First-principles data

Compound  Symmetry  Case  Theory  ΔE<sub>sub</sub> [eV]
orthorhombic Cs<sub>2</sub>As<sub>3</sub>  Fmmm  Si replacing As (site 2 of 2), 1 in 18  DFT-r2SCAN  1.0
tetragonal FrAuCl<sub>3</sub>  I4/mmm  S replacing Cl (site 1 of 2), 1 in 24  DFT-r2SCAN  2.4
tetragonal Ga<sub>2</sub>Se<sub>2</sub>Te  I4<sub>1</sub>md  Bi replacing Ga, 1 in 16  DFT-HSE06  1.8
A15 Ti<sub>3</sub>Ir  Pm-3n  W replacing Ti, 1 in 24  DFT-PBEsol  0.2